DFT results

| formula | space group | system | theory | result |
|---|---|---|---|---|
| PdIn₁₅Se₁₆S₈ | P1, No. 1 | - | DFT-HSE06 | computed band gap 1.18 eV |
| anti-Ruddlesden-Popper Ca₄P₂O | - | - | DFT-r2SCAN | volume 21.6 Å3/atom |
| Ca₂Zn₅Si | Amm2, No. 38 | - | DFT-r2SCAN | volume 18.5 Å3/atom |
| Sc₂SbTe | P6₃/mmc, No. 194 | (101̄2)-oriented surface | r²SCAN+rVV10 | E_surf 1.01 J/m² |
| InAl2As3 | Cc | - | r²SCAN, without spin-orbit coupling, averaged at 300 K, over all directions | average hole effective mass 0.52 m_0 |
| LiSr₂Ga₇ | C222, No. 21 | (011)-oriented surface | DFT-r2SCAN | r²SCAN adsorption energy E_ads of molecularly adsorbed H₂ -0.09 eV |
| MnRhBe₂ | Fm3̄m, No. 225 | - | r²SCAN, from the Fermi surface | average plasma frequency 6.06 eV |
| InGaO2 | Pbca | (011) surface | DFT-r2SCAN | ionization energy 4.48 eV |
| BaFeF₅ | P2₁2₁2₁, No. 19 | - | DFT-HSE06 | computed minimum direct band gap 5.09 eV; computed Eg^SOC 5.07 eV |
| Mg₇NiO₈ | P4/mmm, No. 123 | neutral V_Ni | r²SCAN+U | net magnetic moment of the vacancy supercell relative to the pristine supercell 0.00 Bohr magnetons |
| Y₃SbTe₂ | P3̄m1, No. 164 | - | r²SCAN+rVV10 | shear modulus of elasticity 34 GPa; modulus of elasticity in tension 87 GPa |
| LaSc₄Au₅ | P4/mmm, No. 123 | (111)-oriented surface | r²SCAN+rVV10 | E_surf 1.36 J/m² |